Relaxed structures from a DFT study of Si on B's site at the perfect screw dislocation in BN (F-43m)

They can include metastable forms and reference structures, such as a clean host or a free molecule. Learned potentials proposed many of the starting structures, and made any amorphous part.

The defect in the perfect supercell (B287N288Si, net moment 0.9 μB), relaxed in r2SCAN:
576
Lattice="13.2641 -12.5055 0 13.2641 12.5055 0 0 0 10.2107" pbc="T T T"
N 13.266 -10.941 0.001
B 14.739 -10.421 0
N 10.317 -8.856 0.001
N 14.738 -8.858 -0.001
B 11.791 -8.335 0
B 16.209 -8.34 -0.001
N 7.369 -6.773 0.001
N 11.79 -6.774 0
B 8.843 -6.252 0
B 13.262 -6.253 -0.001
B 17.674 -6.259 0.002
N 8.843 -4.69 0
N 17.663 -4.688 0.007
B 5.897 -4.169 0
B 10.316 -4.17 -0.001
B 14.731 -4.168 -0.001
B 19.11 -4.165 0.026
N 5.897 -2.606 0
N 10.316 -2.607 -0.001
N 19.151 -2.599 0.002
N 23.587 -2.601 0.005
B 2.952 -2.084 0.001
B 7.37 -2.086 -0.001
B 16.204 -2.081 0
B 20.613 -2.037 0.03
N 2.95 -0.521 0
N 7.37 -0.523 -0.001
N 16.208 -0.519 0
N 20.625 -0.499 0.012
N 25.059 -0.517 0.002
B 0.006 0.003 0.002
B 4.424 -0.002 0
B 13.263 -0.001 -0.001
B 17.679 0.006 0.002
B 22.109 0.015 0.008
N 4.422 1.561 -0.001
N 13.264 1.562 -0.001
N 17.683 1.566 0.001
N 22.107 1.569 0.003
B 14.737 2.085 0
B 19.156 2.091 0.003
B 23.583 2.09 0.002
N 10.319 3.641 -0.001
N 14.739 3.648 0
N 19.158 3.651 0.002
B 7.368 4.154 0
B 11.794 4.163 0
B 16.212 4.17 0.001
B 20.632 4.172 0.001
N 7.368 5.726 0
N 11.795 5.729 0.001
N 16.214 5.732 0.001
B 8.859 6.206 0.023
B 13.272 6.252 0.001
B 17.687 6.254 0.001
N 13.272 7.816 0.002
N 17.688 7.816 0.001
B 10.368 8.339 0.025
B 14.746 8.338 0.002
N 14.743 9.901 0.001
B 11.805 10.428 0.004
N 8.902 7.777 0.095
B 12.529 -10.419 1.277
N 12.527 -8.858 1.277
N 16.949 -8.859 1.275
B 9.579 -8.335 1.278
B 14 -8.337 1.276
N 9.579 -6.774 1.277
N 13.999 -6.774 1.276
N 18.42 -6.774 1.274
B 6.633 -6.252 1.277
B 11.052 -6.253 1.276
B 15.469 -6.253 1.276
N 6.633 -4.69 1.277
N 11.052 -4.69 1.276
N 15.466 -4.689 1.277
N 19.892 -4.689 1.278
B 8.106 -4.169 1.276
B 12.524 -4.169 1.276
B 16.931 -4.166 1.282
B 21.368 -4.165 1.326
N 3.688 -2.605 1.277
N 8.107 -2.607 1.276
N 12.525 -2.606 1.275
N 16.942 -2.602 1.277
N 21.369 -2.599 1.282
B 5.161 -2.085 1.276
B 9.58 -2.087 1.275
B 13.997 -2.084 1.276
B 18.41 -2.075 1.283
B 22.849 -2.075 1.285
N 0.741 -0.52 1.278
N 5.16 -0.522 1.276
N 9.58 -0.524 1.275
N 13.999 -0.521 1.275
N 18.417 -0.515 1.279
N 22.844 -0.517 1.279
B 2.215 0 1.277
B 6.634 -0.003 1.276
B 11.054 -0.004 1.275
B 15.471 0.002 1.276
B 19.888 0.017 1.286
B 24.322 0.004 1.279
N 2.213 1.563 1.276
N 6.633 1.56 1.275
N 11.055 1.559 1.275
N 15.473 1.564 1.276
N 19.892 1.572 1.281
N 24.318 1.565 1.278
B 3.686 2.082 1.276
B 8.107 2.077 1.275
B 12.528 2.081 1.276
B 16.946 2.088 1.277
B 21.368 2.091 1.28
N 8.107 3.642 1.275
N 12.529 3.645 1.276
N 16.948 3.649 1.277
N 21.369 3.65 1.278
B 5.157 4.164 1.275
B 9.586 4.152 1.281
B 14.004 4.168 1.276
B 18.422 4.172 1.278
N 9.589 5.713 1.286
N 14.005 5.731 1.277
N 18.423 5.733 1.277
B 6.627 6.247 1.28
B 11.067 6.245 1.281
B 15.479 6.253 1.277
N 11.076 7.816 1.288
N 15.48 7.816 1.278
B 12.546 8.338 1.284
B 16.953 8.338 1.277
N 12.534 9.902 1.279
B 14.009 10.424 1.279
N 13.265 -10.942 2.553
B 14.739 -10.421 2.553
N 10.316 -8.857 2.554
N 14.738 -8.858 2.552
B 11.79 -8.336 2.553
B 16.21 -8.338 2.552
N 7.369 -6.773 2.553
N 11.789 -6.774 2.552
N 16.209 -6.774 2.551
B 8.842 -6.252 2.553
B 13.261 -6.253 2.552
B 17.68 -6.253 2.552
N 8.843 -4.69 2.552
N 13.26 -4.69 2.552
N 17.68 -4.688 2.552
B 5.898 -4.168 2.553
B 10.315 -4.17 2.552
B 14.73 -4.168 2.553
B 19.149 -4.165 2.558
N 5.897 -2.606 2.553
N 10.316 -2.607 2.551
N 14.733 -2.604 2.552
N 19.154 -2.601 2.554
N 23.583 -2.603 2.555
B 2.953 -2.084 2.554
B 7.37 -2.086 2.552
B 11.788 -2.086 2.551
B 16.204 -2.08 2.553
B 20.627 -2.074 2.561
N 2.951 -0.521 2.553
N 7.37 -0.523 2.552
N 11.79 -0.523 2.551
N 16.207 -0.518 2.553
N 20.63 -0.515 2.556
N 25.057 -0.52 2.555
B 0.004 0.002 2.554
B 4.424 -0.001 2.552
B 8.844 -0.004 2.551
B 13.262 -0.001 2.552
B 17.679 0.006 2.555
B 22.106 0.006 2.557
N 4.423 1.562 2.552
N 8.844 1.559 2.551
N 13.264 1.562 2.552
N 17.682 1.567 2.554
N 22.106 1.566 2.555
B 5.896 2.081 2.551
B 10.319 2.076 2.553
B 14.737 2.085 2.553
B 19.156 2.091 2.556
B 23.581 2.087 2.555
N 5.896 3.646 2.551
N 10.32 3.639 2.554
N 14.739 3.648 2.553
N 19.158 3.651 2.555
B 7.369 4.162 2.552
B 11.795 4.163 2.553
B 16.212 4.17 2.553
B 20.632 4.172 2.554
N 7.369 5.73 2.551
N 11.796 5.729 2.554
N 16.214 5.733 2.553
B 8.844 6.244 2.558
B 13.272 6.252 2.555
B 17.688 6.254 2.553
N 8.845 7.816 2.568
N 13.274 7.816 2.556
N 17.689 7.817 2.553
B 10.327 8.34 2.561
B 14.747 8.338 2.555
N 14.743 9.901 2.554
B 11.797 10.425 2.555
B 12.528 -10.42 3.829
N 12.527 -8.858 3.829
N 16.949 -8.858 3.827
B 9.579 -8.336 3.83
B 14 -8.337 3.828
N 9.579 -6.774 3.829
N 13.999 -6.774 3.828
N 18.421 -6.774 3.826
B 6.633 -6.251 3.83
B 11.052 -6.253 3.829
B 15.471 -6.253 3.827
N 6.633 -4.689 3.829
N 11.051 -4.69 3.828
N 15.47 -4.689 3.827
N 19.892 -4.688 3.827
B 8.106 -4.169 3.829
B 12.523 -4.169 3.828
B 16.94 -4.166 3.827
B 21.368 -4.167 3.829
N 3.688 -2.605 3.83
N 8.107 -2.607 3.828
N 12.525 -2.606 3.828
N 16.943 -2.603 3.828
N 21.368 -2.602 3.83
B 5.161 -2.085 3.829
B 9.579 -2.087 3.828
B 13.996 -2.084 3.828
B 18.414 -2.078 3.829
B 22.845 -2.079 3.831
N 0.74 -0.52 3.83
N 5.16 -0.522 3.829
N 9.58 -0.524 3.828
N 13.998 -0.521 3.828
N 18.418 -0.517 3.829
N 22.843 -0.519 3.831
B 2.214 0 3.829
B 6.634 -0.003 3.828
B 11.054 -0.005 3.828
B 15.47 0.002 3.829
B 19.891 0.007 3.83
B 24.32 0.003 3.831
N 2.212 1.563 3.829
N 6.633 1.561 3.827
N 11.055 1.558 3.828
N 15.473 1.565 3.829
N 19.893 1.568 3.831
N 24.318 1.564 3.83
B 3.686 2.083 3.828
B 8.107 2.079 3.827
B 12.528 2.08 3.828
B 16.946 2.088 3.83
B 21.368 2.088 3.831
N 8.107 3.644 3.827
N 12.53 3.644 3.828
N 16.948 3.65 3.83
N 21.369 3.649 3.83
B 5.157 4.166 3.827
B 9.582 4.159 3.827
B 14.004 4.167 3.829
B 18.421 4.172 3.83
N 9.583 5.726 3.828
N 14.005 5.731 3.83
N 18.423 5.734 3.83
B 11.06 6.249 3.829
B 6.628 6.251 3.827
B 15.48 6.253 3.83
N 11.06 7.816 3.83
N 15.481 7.816 3.83
B 12.537 8.338 3.83
B 16.954 8.338 3.83
N 12.531 9.901 3.831
B 14.007 10.423 3.83
N 13.265 -10.942 5.106
B 14.739 -10.421 5.105
N 10.316 -8.858 5.106
N 14.738 -8.858 5.104
B 11.79 -8.336 5.105
B 16.21 -8.338 5.103
N 7.369 -6.773 5.106
N 11.789 -6.774 5.105
N 16.209 -6.774 5.103
B 8.842 -6.252 5.105
B 13.261 -6.253 5.104
B 17.68 -6.253 5.101
N 8.843 -4.69 5.105
N 13.26 -4.69 5.103
N 17.679 -4.688 5.101
B 5.898 -4.168 5.106
B 10.315 -4.17 5.104
B 14.73 -4.168 5.102
B 19.148 -4.165 5.097
N 5.897 -2.606 5.105
N 10.316 -2.607 5.104
N 14.733 -2.604 5.103
N 19.154 -2.602 5.104
N 23.583 -2.604 5.106
B 2.952 -2.084 5.106
B 7.37 -2.086 5.105
B 11.788 -2.086 5.104
B 16.204 -2.081 5.103
B 20.626 -2.076 5.099
N 2.95 -0.521 5.105
N 7.37 -0.523 5.104
N 11.79 -0.524 5.104
N 16.207 -0.518 5.104
N 20.629 -0.516 5.105
N 25.056 -0.52 5.107
B 0.004 0.002 5.106
B 4.424 -0.001 5.105
B 8.844 -0.005 5.104
B 13.262 -0.001 5.104
B 17.679 0.006 5.104
B 22.106 0.005 5.105
N 4.423 1.562 5.104
N 8.844 1.559 5.103
N 13.264 1.562 5.105
N 17.682 1.567 5.105
N 22.106 1.565 5.107
B 5.896 2.08 5.103
B 10.319 2.076 5.103
B 14.737 2.084 5.105
B 19.156 2.091 5.105
B 23.581 2.087 5.106
N 5.895 3.645 5.103
N 10.32 3.638 5.101
N 14.739 3.647 5.106
N 19.158 3.651 5.106
B 7.369 4.162 5.102
B 11.795 4.162 5.104
B 16.212 4.17 5.106
B 20.632 4.172 5.106
N 7.369 5.729 5.102
N 11.796 5.728 5.103
N 16.214 5.732 5.106
B 8.844 6.243 5.097
B 13.272 6.251 5.105
B 17.688 6.254 5.106
N 8.844 7.814 5.09
N 13.274 7.816 5.104
N 17.688 7.816 5.106
B 10.325 8.339 5.099
B 14.747 8.338 5.105
N 14.743 9.901 5.106
B 11.796 10.424 5.106
B 21.366 -4.167 6.331
B 12.529 -10.42 6.382
N 12.527 -8.858 6.381
N 16.948 -8.859 6.38
B 9.579 -8.335 6.382
B 14 -8.337 6.38
N 9.579 -6.774 6.382
N 13.998 -6.774 6.38
N 18.419 -6.775 6.378
B 6.633 -6.252 6.382
B 11.052 -6.253 6.381
B 15.468 -6.253 6.378
N 6.633 -4.69 6.382
N 11.052 -4.69 6.381
N 15.465 -4.689 6.377
N 19.89 -4.69 6.376
B 8.106 -4.169 6.381
B 12.524 -4.169 6.38
B 16.93 -4.167 6.372
N 3.688 -2.605 6.382
N 8.107 -2.607 6.381
N 12.525 -2.606 6.38
N 16.941 -2.602 6.378
N 21.368 -2.601 6.379
B 5.161 -2.085 6.381
B 9.58 -2.087 6.381
B 13.997 -2.084 6.38
B 18.41 -2.076 6.374
B 22.848 -2.077 6.378
N 0.74 -0.52 6.382
N 5.16 -0.523 6.381
N 9.58 -0.524 6.38
N 13.999 -0.521 6.381
N 18.417 -0.516 6.38
N 22.844 -0.518 6.383
B 2.214 0 6.382
B 6.633 -0.004 6.38
B 11.053 -0.004 6.38
B 15.471 0.002 6.381
B 19.888 0.016 6.376
B 24.321 0.004 6.382
N 2.212 1.563 6.381
N 6.633 1.559 6.38
N 11.054 1.559 6.38
N 15.473 1.564 6.382
N 19.892 1.571 6.38
N 24.318 1.564 6.383
B 3.685 2.082 6.38
B 8.107 2.076 6.379
B 12.528 2.081 6.381
B 16.946 2.087 6.382
B 21.368 2.09 6.381
N 8.107 3.641 6.378
N 12.529 3.645 6.381
N 16.948 3.649 6.383
N 21.369 3.65 6.382
B 5.156 4.163 6.378
B 9.585 4.151 6.374
B 14.003 4.167 6.382
B 18.422 4.172 6.382
N 9.588 5.711 6.37
N 14.004 5.731 6.382
N 18.423 5.733 6.383
B 6.626 6.245 6.373
B 11.066 6.244 6.377
B 15.479 6.253 6.383
N 11.075 7.814 6.372
N 15.48 7.816 6.383
B 12.545 8.337 6.377
B 16.953 8.337 6.382
N 12.533 9.901 6.382
B 14.008 10.423 6.382
N 17.662 -4.689 7.645
B 19.108 -4.166 7.627
B 20.613 -2.038 7.631
B 8.858 6.203 7.632
N 8.899 7.774 7.563
B 10.367 8.338 7.635
N 13.266 -10.941 7.658
B 14.739 -10.422 7.657
N 10.317 -8.856 7.659
N 14.737 -8.859 7.657
B 11.79 -8.336 7.658
B 16.208 -8.34 7.655
N 7.369 -6.773 7.659
N 11.789 -6.774 7.657
N 16.206 -6.775 7.655
B 8.843 -6.252 7.658
B 13.261 -6.253 7.657
B 17.673 -6.259 7.65
N 8.843 -4.69 7.658
N 13.261 -4.69 7.656
B 5.897 -4.169 7.658
B 10.316 -4.17 7.657
B 14.73 -4.168 7.655
N 5.897 -2.606 7.658
N 10.316 -2.607 7.657
N 14.734 -2.605 7.656
N 19.151 -2.6 7.655
N 23.586 -2.602 7.658
B 2.952 -2.084 7.659
B 7.37 -2.086 7.657
B 11.789 -2.086 7.657
B 16.204 -2.081 7.655
N 2.95 -0.521 7.658
N 7.37 -0.524 7.657
N 11.79 -0.523 7.657
N 16.208 -0.519 7.657
N 20.625 -0.5 7.65
N 25.059 -0.518 7.659
B 0.006 0.003 7.659
B 4.423 -0.002 7.657
B 8.844 -0.005 7.657
B 13.263 -0.001 7.657
B 17.679 0.005 7.657
B 22.109 0.014 7.655
N 4.422 1.561 7.657
N 8.844 1.559 7.656
N 13.264 1.562 7.657
N 17.683 1.566 7.659
N 22.107 1.569 7.659
B 5.895 2.078 7.656
B 10.318 2.076 7.656
B 14.737 2.084 7.658
B 19.156 2.091 7.658
B 23.583 2.089 7.659
N 5.894 3.642 7.655
N 10.319 3.64 7.656
N 14.738 3.647 7.658
N 19.158 3.65 7.659
B 7.368 4.153 7.653
B 11.794 4.162 7.657
B 16.212 4.17 7.659
B 20.632 4.171 7.659
N 7.367 5.724 7.653
N 11.794 5.729 7.657
N 16.214 5.732 7.659
B 13.271 6.251 7.658
B 17.687 6.254 7.659
N 13.271 7.816 7.658
N 17.688 7.816 7.659
B 14.746 8.338 7.659
N 14.742 9.901 7.659
B 11.803 10.427 7.658
B 12.531 -10.417 8.935
N 12.528 -8.856 8.934
N 16.945 -8.864 8.933
B 9.58 -8.335 8.935
B 14.001 -8.337 8.934
N 9.579 -6.774 8.935
N 13.999 -6.774 8.933
N 18.408 -6.791 8.931
B 6.633 -6.252 8.935
B 11.053 -6.253 8.934
B 15.469 -6.253 8.932
N 6.633 -4.69 8.935
N 11.052 -4.69 8.934
N 15.468 -4.689 8.932
N 19.782 -4.728 8.931
B 8.106 -4.169 8.934
B 12.524 -4.169 8.933
B 16.931 -4.165 8.932
Si 21.369 -4.167 8.935
N 3.688 -2.605 8.935
N 8.107 -2.607 8.934
N 12.526 -2.606 8.933
N 16.943 -2.603 8.933
N 21.368 -2.484 8.937
B 5.161 -2.085 8.934
B 9.58 -2.087 8.933
B 13.997 -2.084 8.933
B 18.41 -2.075 8.934
B 22.878 -2.04 8.937
N 0.741 -0.52 8.935
N 5.16 -0.523 8.934
N 9.58 -0.524 8.933
N 13.999 -0.521 8.933
N 18.418 -0.516 8.935
N 22.855 -0.501 8.937
B 2.214 -0.001 8.935
B 6.633 -0.004 8.933
B 11.054 -0.004 8.933
B 15.471 0.002 8.934
B 19.887 0.015 8.936
B 24.329 0.014 8.937
N 2.212 1.562 8.934
N 6.633 1.559 8.933
N 11.054 1.559 8.933
N 15.473 1.564 8.934
N 19.893 1.57 8.936
N 24.322 1.569 8.936
B 3.684 2.08 8.933
B 8.107 2.076 8.932
B 12.528 2.081 8.934
B 16.946 2.087 8.935
B 21.369 2.09 8.936
N 8.107 3.642 8.932
N 12.529 3.645 8.934
N 16.948 3.649 8.935
N 21.369 3.65 8.936
B 5.15 4.154 8.932
B 9.584 4.153 8.933
B 14.003 4.167 8.935
B 18.422 4.171 8.935
N 9.585 5.724 8.933
N 14.004 5.731 8.935
N 18.423 5.733 8.935
B 6.602 6.206 8.931
B 11.065 6.245 8.934
B 15.479 6.253 8.935
N 11.063 7.814 8.935
N 15.48 7.816 8.935
B 12.544 8.338 8.936
B 16.953 8.337 8.935
N 12.533 9.902 8.936
B 14.009 10.423 8.936
N 16.207 -6.775 10.21
N 13.261 -4.69 10.209
N 14.734 -2.605 10.21
B 11.789 -2.086 10.209
N 11.79 -0.523 10.209
B 8.844 -0.005 10.209
N 8.844 1.559 10.209
B 5.896 2.078 10.21
B 10.318 2.077 10.209
N 5.894 3.643 10.209
